[r2SCAN meta-GGA] tetragonal BeK2SiO4 (space group I-4): density = 2.98 g/cm³, energy above competing phases = -12 meV/atom, cohesive energy = 5.35 eV/atom
[r2SCAN meta-GGA] tetragonal MgLa2H4O2 (space group I4/mmm): density = 4.33 g/cm³, cohesive energy = 4.30 eV/atom
[r²SCAN+rVV10] Ruddlesden–Popper Cd2Cs3Cl7: density = 3.90 g/cm³, energy above competing phases = -1 meV/atom, cohesive energy = 3.13 eV/atom
[vdW-DF3-opt2] trigonal Nb2NaTe4 (space group P3m1): density = 6.35 g/cm³, energy above competing phases = 43 meV/atom, states at Fermi level = 0.63 per eV per atom
[r²SCAN+rVV10] tetragonal PbSbTe (space group P4/nmm), without spin polarization: density = 7.90 g/cm³, cohesive energy = 2.97 eV/atom, states at Fermi level = 0.358 per eV per atom
[r²SCAN+rVV10] hexagonal AlGaNa2Si2 (space group P-6m2): density = 2.43 g/cm³, cohesive energy = 3.19 eV/atom
[r2SCAN meta-GGA] L12 yttrium trialuminide (space group Pm-3m): density = 3.70 g/cm³, energy above competing phases = 34 meV/atom, cohesive energy = 4.17 eV/atom, states at Fermi level = 0.29 per eV per atom [experimental value: YAl3 (phase not stated): density = 3.613 g/cm³ (X-ray density)]
[r²SCAN+rVV10] CsNaTiO3 (space group Cmcm): density = 4.50 g/cm³, energy above competing phases = -11 meV/atom, cohesive energy = 5.26 eV/atom
[r2SCAN meta-GGA] LiTi3O4 (space group Pm-3m): density = 4.79 g/cm³, energy above competing phases = 130 meV/atom, cohesive energy = 6.08 eV/atom, states at Fermi level = 0.51 per eV per atom
[r2SCAN meta-GGA] L12 LaSn3 (space group Pm-3m): density = 7.43 g/cm³, energy above competing phases = 3 meV/atom, cohesive energy = 3.96 eV/atom, states at Fermi level = 0.67 per eV per atom
[r2SCAN meta-GGA] hexagonal Hg3Tm (space group P6_3/mmc): density = 14.10 g/cm³, energy above competing phases = -38 meV/atom, states at Fermi level = 0.47 per eV per atom
[r²SCAN+rVV10] cubic antiperovskite Ca3SbN: density = 3.77 g/cm³, cohesive energy = 4.18 eV/atom
[r²SCAN+rVV10] RbAs4O6Br (space group R3m): density = 3.99 g/cm³, energy above competing phases = 27 meV/atom, cohesive energy = 4.06 eV/atom
[r²SCAN+rVV10] K2SnS3 (space group Cmc21): density = 2.82 g/cm³, energy above competing phases = 32 meV/atom, cohesive energy = 3.49 eV/atom
[r²SCAN+rVV10] Sn3SeI2Br2 (space group P-3m1): density = 5.12 g/cm³, energy above competing phases = 48 meV/atom, cohesive energy = 2.96 eV/atom
[r2SCAN meta-GGA] orthorhombic mercuric peroxide (space group Pnnm): density = 8.40 g/cm³, energy above competing phases = 313 meV/atom, cohesive energy = 2.01 eV/atom